Calculated properties

Hf2MoPd [P4/mmm] by PBEsol+DMFT -> maximum long-time d-shell magnetic moment in the paramagnetic phase 0.117 μ_B, maximum instantaneous local moment of a d shell 1.712 μ_B, QP mass enhancement 1.066
WNi3 [R-3m] by PBEsol+DMFT -> maximum long-time d-shell magnetic moment in the paramagnetic phase 0.142 μ_B, maximum instantaneous local moment of a d shell 1.067 μ_B, QP mass enhancement 1.220
VRuPtAu [Pmmm] by PBEsol+DMFT -> maximum long-time d-shell magnetic moment in the paramagnetic phase 0.737 μ_B, maximum instantaneous local moment of a d shell 2.003 μ_B, QP mass enhancement 1.536
ordered Ta0.2Nb0.8 [I4/m] by PBEsol+DMFT -> maximum long-time d-shell magnetic moment in the paramagnetic phase 0.139 μ_B, maximum instantaneous local moment of a d shell 1.741 μ_B, QP mass enhancement 1.095
HfNi2Si2 [I4/mmm], at a pressure of 10 GPa by PBEsol+DMFT -> maximum long-time d-shell magnetic moment in the paramagnetic phase 0.051 μ_B, maximum instantaneous local moment of a d shell 0.955 μ_B, QP mass enhancement 1.123
Sc2Co3Ga [R-3m] by PBEsol+DMFT -> maximum long-time d-shell magnetic moment in the paramagnetic phase 0.289 μ_B, maximum instantaneous local moment of a d shell 1.450 μ_B, QP mass enhancement 1.422
V3Al [P4/mmm], (100) biaxial strain, ε = -1.6% by PBEsol+DMFT -> maximum long-time d-shell magnetic moment in the paramagnetic phase 0.241 μ_B, maximum instantaneous local moment of a d shell 1.923 μ_B, QP mass enhancement 1.285
HfZrNiSi3 [Amm2] by PBEsol+DMFT -> maximum long-time d-shell magnetic moment in the paramagnetic phase 0.074 μ_B, maximum instantaneous local moment of a d shell 1.025 μ_B, QP mass enhancement 1.097
Rh2CoNi [C2/m] by PBEsol+DMFT -> maximum long-time d-shell magnetic moment in the paramagnetic phase 1.141 μ_B, maximum instantaneous local moment of a d shell 1.763 μ_B, QP mass enhancement 2.199
MoPAs [C2/m] by PBEsol+DMFT -> maximum long-time d-shell magnetic moment in the paramagnetic phase 0.081 μ_B, maximum instantaneous local moment of a d shell 1.730 μ_B, QP mass enhancement 1.085
TaNbMoRh [F-43m] by PBEsol+DMFT -> maximum long-time d-shell magnetic moment in the paramagnetic phase 0.140 μ_B, maximum instantaneous local moment of a d shell 1.724 μ_B, QP mass enhancement 1.104
ScZrRhCu [F-43m], (001) biaxial strain, ε = +0.75% by PBEsol+DMFT -> maximum long-time d-shell magnetic moment in the paramagnetic phase 0.056 μ_B, maximum instantaneous local moment of a d shell 1.219 μ_B, QP mass enhancement 1.020
NbHfCN [R3m] by PBEsol+DMFT -> maximum long-time d-shell magnetic moment in the paramagnetic phase 0.001 μ_B, maximum instantaneous local moment of a d shell 1.647 μ_B, QP mass enhancement 1.068
ordered W0.5Mo0.5S1.5Se0.5 [P3m1], uniaxially strained by +3.6% along [0001], zero transverse strain by PBEsol+DMFT -> maximum long-time d-shell magnetic moment in the paramagnetic phase 0.037 μ_B, maximum instantaneous local moment of a d shell 1.729 μ_B
W2NbSi6 [Fmmm] by PBEsol+DMFT -> maximum long-time d-shell magnetic moment in the paramagnetic phase 0.073 μ_B, maximum instantaneous local moment of a d shell 1.694 μ_B, QP mass enhancement 1.030
CoAu3 [R-3m] by PBEsol+DMFT -> maximum long-time d-shell magnetic moment in the paramagnetic phase 1.811 μ_B, maximum instantaneous local moment of a d shell 1.942 μ_B
BeAg2TiSe4 [I-4], at a pressure of 2 GPa by PBEsol+DMFT -> maximum long-time d-shell magnetic moment in the paramagnetic phase 0.059 μ_B, maximum instantaneous local moment of a d shell 1.492 μ_B
VB [I41/amd] by PBEsol+DMFT -> maximum long-time d-shell magnetic moment in the paramagnetic phase 0.094 μ_B, maximum instantaneous local moment of a d shell 1.766 μ_B, QP mass enhancement 1.182
Mn2As [P4/nmm], constrained to the Mn2Sb lattice by PBEsol+DMFT -> maximum long-time d-shell magnetic moment in the paramagnetic phase 3.705 μ_B, maximum instantaneous local moment of a d shell 3.824 μ_B
FeRh2In [P4/mmm], at a pressure of 6 GPa by PBEsol+DMFT -> maximum long-time d-shell magnetic moment in the paramagnetic phase 2.977 μ_B, maximum instantaneous local moment of a d shell 3.108 μ_B
CaLaNi2As2 [P-3m1] by PBEsol+DMFT -> maximum long-time d-shell magnetic moment in the paramagnetic phase 0.085 μ_B, maximum instantaneous local moment of a d shell 0.967 μ_B, QP mass enhancement 1.330
inverse Heusler Mn2FeGa [F-43m], (001) biaxial strain, ε = -3% by PBEsol+DMFT -> maximum long-time d-shell magnetic moment in the paramagnetic phase 2.858 μ_B, maximum instantaneous local moment of a d shell 3.193 μ_B
RuB2 [Pmmn], +1% biaxial strain in the (100) plane by PBEsol+DMFT -> maximum long-time d-shell magnetic moment in the paramagnetic phase 0.051 μ_B, maximum instantaneous local moment of a d shell 1.507 μ_B, QP mass enhancement 1.075
Ti3Au2In [P4/mmm] by PBEsol+DMFT -> maximum long-time d-shell magnetic moment in the paramagnetic phase 0.467 μ_B, maximum instantaneous local moment of a d shell 1.716 μ_B, QP mass enhancement 1.467